Simulation summary

r2SCAN on HSE06 geometries gives a pair made of a niobium atom occupying a hafnium lattice site and a carbon atom occupying an oxygen lattice site in monoclinic HfO₂ (charge -2, spin 1/2, on the O site with 4 Hf at a mean 2.20 Å, about C1 symmetry, nucleus: O with 2 Hf at 2.03 to 2.09 Å and 1 Nb at 2.10 Å, 2.1 Å from the atom with the most spin) (remark: the sign means little, as η is near 1) a quadrupole coupling eQVzz/h of ¹⁷O of -1.37 MHz.
PBEsol on HSE06 geometries gives a pair made of a fluorine atom occupying an oxygen lattice site and a carbon atom occupying an aluminum lattice site in alpha-Al₂O₃ (charge +3, spin 1/2, about C1 symmetry, nucleus: O with 4 Al at 1.87 to 2.06 Å, 2.43 Å from the atom with the most spin) (remark: the sign means little, as η is near 1) a quadrupole coupling eQVzz/h of ¹⁷O of 1.26 MHz.
r2SCAN on HSE06 geometries gives Ti on Ga's site in β-Ga2O3 in C2/m (charge 0, spin 1/2, on the Ga site with 6 O at a mean 2.00 Å, about Cs symmetry, nucleus: O with 3 Ga at 1.86 to 2.05 Å and 1 Ti at 2.14 Å, 2.14 Å from the atom with the most spin, mean of 2 alike) a quadrupole coupling eQVzz/h of ¹⁷O of -2.79 MHz and a net spin on the atom (in its Voronoi cell) of 0.017 electrons.
r2SCAN on HSE06 geometries predicts that a palladium atom occupying a zirconium lattice site in monoclinic ZrO₂ in No. 14 (charge -1, spin 1/2, about C1 symmetry, nucleus: O with 2 Zr at 2.00 to 2.08 Å and 1 Pd at 2.24 Å, 2.24 Å from the atom with the most spin) has a quadrupole coupling eQVzz/h of ¹⁷O of -2.95 MHz and a net spin on the atom (in its Voronoi cell) of 0.130 electrons.